crystal; system; theory; remark; result
Si; pair made of a carbon interstitial and a bismuth substitutional, in its lowest form at each charge; r²SCAN; -; "lowest principal value of the elastic dipole (positive if it expands the crystal) (charge +1, Fermi level at the valence band top) 5.9 eV; middle principal value of the elastic dipole (positive if it expands the crystal) (charge +1, Fermi level at the valence band top) 13.8 eV; highest principal value of the elastic dipole (positive if it expands the crystal) (charge +1, Fermi level at the valence band top) 25.2 eV"
amorphous oxide with a metal composition of In:Ga:Zn = 5:1:3; "O atom (bonded to 1 In and 3 Zn; 3.84 Å from the defect) at an O vacancy holding one H (charge -1; as H on metal; the missing O was bonded to 3 In and 1 Zn; nearest metals In at 2.0 Å, In at 2.0 Å, Zn at 2.3 Å, In at 2.5 Å and In at 3.7 Å)"; r²SCAN; "such values missed their lab check; a learned potential made the glass; it may ionize in a larger cell; metals trap two of the electrons, and in HSE06 such forms are almost never as stable as charge +1"; "quadrupole coupling C_Q of ¹⁷O -1.58 MHz; field-gradient asymmetry η 0.51"